Calculated properties

formula & space group & system & functional & result \\
\hline
hcp europium & - & 151Eu Mössbauer spectrum & r²SCAN & Eu isomer shift relative to EuF₃ -6.0 mm/s; eQV_zz(Eu) 2.36 mm/s; electric field gradient (EFG) V_zz at europium nuclei 1.88 ×10²¹ V/m²; Eu quadrupolar asymmetry parameter η_Q 0.00 \\
EuPt4Ag & F-43m & 151Eu Mössbauer spectrum & r²SCAN & Eu isomer shift relative to EuF₃ -5.6 mm/s; eQV_zz(Eu) 0.00 mm/s \\
monoclinic Ba₃Eu₂MoO₉ & C2/m & 151Eu Mössbauer spectrum & r²SCAN & Eu isomer shift relative to EuF₃ 3.3 mm/s \\
monoclinic CeEuAu₂ & P2₁/m & 151Eu Mössbauer spectrum & r²SCAN & Eu isomer shift relative to EuF₃ -6.4 mm/s; eQV_zz(Eu) 9.73 mm/s; electric field gradient (EFG) V_zz at europium nuclei 7.74 ×10²¹ V/m²; Eu quadrupolar asymmetry parameter η_Q 0.82 \\